AlGeP in P3m1, Ge vacancy, site 1c at 2/3 1/3 0.65 by r²SCAN with HSE06 band edges (remark: further charges may be stable) => (0/-1) defect level above the top of the valence band 0.74 eV, (0/-1) defect level below the bottom of the conduction band 0.54 eV, (-1/-2) defect level above the top of the valence band 1.24 eV, (-1/-2) defect level below the bottom of the conduction band 0.05 eV
β′-Mg₉Si₅, neutral V_Si, site 4e at 0 0 0.1, Si-rich by r2SCAN => defect formation energy 0.70 eV
Ba₂AsSe₃Br in Pnma, V_Br, in the growth that favours it most by r²SCAN+rVV10 with HSE06 band edges (remark: further charges may be stable) => formation energy in the +1 charge state with the Fermi level at the valence band maximum 0.21 eV, formation energy in the -1 charge state with the Fermi level at the valence band maximum 3.99 eV
ordered Sn₀.₇₅Ge₀.₂₅O₂ in Immm, F_O, site 8m at 0.27 0 0.19, in the growth that favours it most by r²SCAN with HSE06 band edges => formation energy in the +1 charge state with the Fermi level at the valence band maximum -2.46 eV, formation energy in the 0 charge state with the Fermi level at the valence band maximum 0.39 eV